First-principles data

formula, space group, system, theory, remark, result
monoclinic hafnium oxide, "P21/c, no. 14", Mn_{i}, HSE06, a lower state may be missing; this method missed its lab check on levels, zero phonon line (electron capture at charge +3) 3.55 eV; relaxation energy (electron capture at charge +3) 1.10 eV; mean phonon energy (electron capture at charge +3) 61 meV; lower bound on the Huang Rhys factor (electron capture at charge +3) 18.1; classical barrier to nonradiative capture (electron capture at charge +3) 1.36 eV; emission peak if radiative (electron capture at charge +3) 2.45 eV
silicon monovacancy on the mixed iridium–silicon termination of MnP-type IrSi(010), -, ideal cut, r2SCAN + transition-state theory with r2SCAN vibrations, "this method missed its lab check on pure metals' adatoms; the perfect crystal would probably distort at 0 K; a lower path may exist; this ideal face wouldn't be stable in equilibrium; the crystal distorts easily, so it may depend on the cell", log10 of the defect's own diffusion coefficient in cm²/s at 300 °C (along [100]) -13.1
rock-salt ZrN, Fm-3m, "P on N's site next to a vacancy of N, in the lowest form on its migration path", PBEsol, not checked against measurements, lowest principal value of the elastic dipole (positive if it expands the crystal) 17.2 eV; middle principal value of the elastic dipole (positive if it expands the crystal) 20.4 eV; highest principal value of the elastic dipole (positive if it expands the crystal) 20.4 eV
amorphous porous organosilicate (SiCOH) with a 2:3 molar ratio of methyl groups to silicon (Si27C18O45H54 structural model), -, "one Ne atom, at one cell's bottleneck, centred 2.89 Å from the nearest atom of the undisturbed glass, closest contact Ne to H 2.91 Å, at the transition state", r2SCAN+rVV10, "the glass is a bond-switching model; a lower path may be missing; the top is approximate, as no saddle converged", Bader charge of Ne -0.01 e; largest displacement of an atom of the glass 0.11 Å; strain energy of the glass 0.00 eV
gas-phase oxidative addition Rh(C2H4)2(acac) + H2O → RhH(C2H4)2(acac)(OH), -, acac: acetylacetonate, ωB97M-V//ωB97X-D3(BJ), this method missed its lab check on activation energies, "activation enthalpy at 298 K (from separated reactants, singlet path) 157.5 kJ/mol"
Ir(111) (clean surface), -, "Al atom (in C3H9AlN; bonded to N, and to 3 Ir of the surface) of reacted AlH3(NMe3) (split into C3H9AlN (on Ir) and 3 × H (on Ir)), coverage 0.98 per nm²", r2SCAN ΔSCF on r2SCAN+rVV10 geometries, not checked against measurements; other products may be lower, "core-level Al 2p3/2 binding-energy shift (relative to Al bonded to 3 H and N in gaseous AlH3(NMe3), after adding the adsorbate-free surface's work function) 0.70 eV; initial-state part of the Al 2p3/2 shift (relative to Al bonded to 3 H and N in gaseous AlH3(NMe3), after adding the adsorbate-free surface's work function) 3.66 eV; final-state (screening) part of the Al 2p3/2 shift (relative to Al bonded to 3 H and N in gaseous AlH3(NMe3), after adding the adsorbate-free surface's work function) -2.96 eV"
wurtzite GaN, P63mc, "Al on Ga's site, neutral, 1e20 defects/cm³, averaged over directions", r2SCAN + T-matrix and Boltzmann transport, this method missed its lab check, lattice thermal conductivity at 300 K (with only the defect's mass change) 176 W/(m K); lattice thermal conductivity at 300 K (with only the defect's force-constant change) 229 W/(m K)
gaseous GeMe3(OiPr), -, name: isopropoxytrimethylgermane, ωB97M-V//ωB97X-D3(BJ), not checked against measurements, vertical ionization energy 9.13 eV; adiabatic ionization energy 8.67 eV
C6H6* adlayer on β-Mo2N(001) (Mo/N termination), -, 1.08 nm² cell, RPBE//rev-vdW-DF2, not checked against measurements, mean adsorption energy per adsorbate (negative if bound) (0.9 per nm²) -0.90 eV; mean adsorption energy per adsorbate (negative if bound) (1.9 per nm²) -0.76 eV
a-SiO2 (4.1 OH/nm²), -, "reaction [C4H10O3P]* + Ru(tmm)(CO)3 → [C4H10O3P]Ru(tmm)(CO)2* + CO (Ru(tmm)(CO)3 = tricarbonyl(trimethylenemethane)ruthenium) at a full inhibitor layer of butylphosphonic acid (bound by BuPO3H2 + OH* → PC4H10O3* + H2O; 3.4 per nm²), 1.45 nm² cell, gas at 10 Pa", transition-state theory on rev-vdW-DF2//r2SCAN+rVV10, not checked against measurements; one patch of a glass that a learned potential made; the slab has a lower form; with estimated vibrations, Arrhenius activation energy of desorption of the gaseous product (250 °C) 0.27 eV; log10 of the rate constant of desorption of the gaseous product in s⁻¹ (250 °C) 12.5
wurtzite AlN, P63mc, "Si on N's site, charge +1, spin 1, about Cs symmetry, nucleus: N with 4 Al at 1.88 to 1.91 Å, 3.25 Å from the atom with the most spin", r2SCAN on HSE06 geometries, in a test radical the isotropic part was over 25% off the all-electron value, isotropic ¹⁴N hyperfine coupling a 4.27 MHz; axial ¹⁴N hyperfine coupling b (A∥ = a + 2b) 1.20 MHz
amorphous InGaZnO4, -, "H atom (of a hydroxyl; nearest O at 0.975 and 2.26 Å; its O has Ga at 1.98 Å (which has 5 O), In at 2.21 Å (5 O), In at 2.54 Å (6 O)) at interstitial H (charge +1; as a hydroxyl; nearest metals Ga at 2.5 Å, In at 2.7 Å, In at 2.8 Å, Ga at 3.1 Å and In at 3.1 Å)", r²SCAN, "such values missed their lab check, which had only other elements; a learned potential made the glass", quadrupole coupling C_Q of ²H 0.270 MHz; field-gradient asymmetry η 0.03
adsorbed SiBr3CH3 on the Si termination of C49-TiSi2(021) (indexed with a < c < b), -, -, rev-vdW-DF2, this method missed its lab check on binding energies, harmonic free energy of adsorption at 10 Pa (200 °C) 0.85 eV; harmonic free energy of adsorption at 10 Pa (300 °C) 1.10 eV; harmonic free energy of adsorption at 10 Pa (400 °C) 1.36 eV
otherwise H-covered 2×1 Ge(001) under an in-plane strain of −1.5%, -, "reaction Cl* + H* → HCl(g) (recombinative desorption; both atoms leave one Ge atom) with both atoms from the first of two neighbouring top atoms that aren't dimerised (GeH-Cl and GeH-H), 2.48 nm² cell", r2SCAN+rVV10, -, zero-point correction to the activation barrier -0.10 eV; zero-point correction to the reaction energy (to the separated products) -0.06 eV
scission of surface-bound Ti(NH3)I4 into surface-bound TiI4 and NH3 on the N/Ti termination of TiN(100), -, -, rev-vdW-DF2, "this method missed its lab check; no saddle, and the path may rise further; the top lies below the separated reactants or products", energy of the proposed path's top above the adsorbed reactant 0.61 eV
"Ru(0001), with a quarter layer of O in hcp hollows (2×2)", -, "C atom (bonded to O and S, and to 3 Ru of the surface) of intact adsorbed COS, coverage 0.99 per nm²", PBEsol ΔSCF on r2SCAN+rVV10 geometries, "not checked against measurements; partly dissociated, with a bond stretched by over 18%; at best metastable, as a reacted form is lower", "core-level C 1s binding-energy shift (relative to C bonded to O and S in gaseous COS, after adding the adsorbate-free surface's work function) -4.24 eV"
a-Al2O3 (7.2 OH/nm²), -, "reaction [C4H10N]* + MoO2Cl2 → Cl* + [C4H10N]MoO2Cl* at a full inhibitor layer of butylamine (bound by BuNH2 + OH* → C4H10N* + H2O; 3.6 per nm²), less one molecule per cell,, 1.11 nm² cell", r2SCAN+rVV10, not checked against measurements; an unconfirmed saddle; one patch of a glass that a learned potential made; other bonds change too; the slab has a lower form, transition-state energy (relative to the separated reactants) 0.01 eV; activation barrier (from the adsorbed state) 1.37 eV
H-decorated Σ5 (210)[001] symmetric tilt GB in face-centred cubic Cu, -, "interstitial, 7.0 solute atoms per nm²", PBEsol + Landauer transport, the same calculation in r2SCAN missed its lab check on pure metals' clean boundaries, specific resistance added to the clean boundary's 0.135 fΩ m²; specific resistance 0.275 fΩ m²; mean electron reflection probability 24.2 %; Landauer conductance per area 0.8795 ×10¹⁵ S/m²
gas-phase dissociative ionization e⁻ + CH3C≡CH → CH2C≡CH + H⁺ + 2 e⁻, -, parent molecule: propyne, CCSD(T)//ωB97X-D3(BJ), -, thermochemical threshold energy at 0 K 17.49 eV
gas-phase reaction Lu(NEt2)3 → Lu(NEt2)2 + NEt2, -, -, PBE0-D3(BJ), not checked against measurements, bond dissociation enthalpy at 298 K 338.8 kJ/mol; reaction entropy at 298 K and 1 bar 205 J/(mol K)
surface reaction CH3C(CH2)CH3* → CH3C(CH)CH3* + H* on the Al-terminated γ-TiAl(110) surface, -, -, rev-vdW-DF2, not checked against measurements, reaction energy (each species adsorbed separately) -0.33 eV
polar orthorhombic Hf0.5Zr0.5O2 (space group 29) with cation-site Y at 6.25% and compensating O vacancies on 1.56% of the O sublattice, -, "(001) film at 0% biaxial strain, one quasi-random Hf15Zr15Y2O63 cell, uniform polarization reversal with oxygen crossing the cation planes, through Pbcm", r²SCAN, the same calculation in r2SCAN+rVV10 missed its lab check; real films switch at far lower fields, intrinsic coercive field from the path's steepest slope (forward) 17.9 MV/cm; intrinsic coercive field from the path's steepest slope (backward) 17.4 MV/cm
the gas-phase reaction Ti(NEtMe)4 + H2 → TiH(NEtMe)3 + HNEtMe, -, -, ωB97M-V//PBE0-D3(BJ), not checked against measurements, "activation enthalpy at 298 K (one step, from separated reactants) 118.3 kJ/mol; Gibbs energy of activation at 298 K and 1 bar (one step, from separated reactants) 161 kJ/mol; Gibbs energy of activation at 500 K and 1 bar (one step, from separated reactants) 189 kJ/mol; Gibbs energy of activation at 700 K and 1 bar (one step, from separated reactants) 218 kJ/mol"
the gas-phase dissociative electron attachment e⁻ + SiF3Cl → SiF3 + Cl⁻, -, -, r2SCAN-D4//ωB97X-D3(BJ), not checked against measurements, thermochemical threshold energy at 0 K 1.36 eV